Simulation summary

BaSrB2O5 (P-1); r2SCAN; ρ_calc 4.10 g/cm³; cohesive energy (E_coh) 6.36 eV per atom
lutetium cadmium boride (LuCdB) (P-3m1); r2SCAN; ρ_calc 9.53 g/cm³; decomposition energy ΔEd (compound minus competing phases) 109 meV atom⁻¹; cohesive energy (E_coh) 4.28 eV per atom; total DOS at the Fermi energy 0.56 per eV per atom